First-principles data

[LDA] ilmenite-type ZnTiO3, +1.5% uniaxial deformation along [0001]: atomic volume = 10 Å³/atom
[SevenNet-l3i5 (machine-learned potential)] intermetallic Sc2HfPt3 [Immm]: atomic volume = 19 Å³/atom
[r2SCAN] AuAsO2 [P21/m], -0.8% biaxial strain in the (001) plane (remark: doubtful: this method may have relaxed the cell to another structure than the given one): static dielectric constant κ = 12
[r2SCAN] CuAg2 [Fmmm] (remark: doubtful: the cells may differ in a second way, such as a distortion that only some of them made, so their differences needn't come from the stated change): ρ_calc = 10.06 g/cc, nearest-neighbor distance averaged over all atoms = 2.679 Å, mean interatomic distance between copper and its 12 nearest neighbouring atoms = 2.742 Å
[PET-MAD-S 1.6 (machine-learned potential)] Zr4TaAl [Amm2]: G_Hill = 28.63 GPa, VRH Young's modulus = 78.20 GPa, highest zone-center phonon frequency of the computed cell = 262.4 cm^-1, Hill-averaged Poisson ratio = 0.366, polycrystalline longitudinal sound velocity = 4.228 km s⁻¹, transverse elastic wave velocity in the polycrystal = 1.945 km s⁻¹
[HSE12s+SOC] intermetallic Ba2MgIn3 [Cm], under 2 GPa: N(E) within ~0.2 eV of EF = 0.444 states/eV per atom
[r2SCAN] intermetallic Ti5TaIr2 [P-4m2]: a = 5.024 Å, c-axis lattice parameter = 5.009 Å, ρ_calc = 10.57 g/cc, nearest-neighbor distance averaged over all atoms = 2.578 Å
[PBEsol] intermetallic RuPt2Al3 [P4/mmm]: atomic volume = 14 Å³/atom
[HSE06] intermetallic CuAuIn [Imma]: formation energy per atom = -0.1 eV/atom
[HSE06] CoB [Pnma], +3% shear strain between [001] and [010]: lowest zone-center optical phonon frequency (negative if imaginary) = 189.0 cm^-1
[DD-PBE0] TlLaSTe [R3m], lattice parameters set to KLaSTe values: calculated E_gap = 2.1 eV
[r2SCAN] intermetallic ScIrGa2 [Cmcm], +1.5% uniaxial deformation along [010]: a = 4.192 Å, b lattice parameter = 9.782 Å, c-axis lattice parameter = 6.547 Å, ρ_calc = 9.318 g/cc, nearest-neighbor distance averaged over all atoms = 2.602 Å, shortest center-to-vertex distance in the Ga coordination polyhedron = 2.538 Å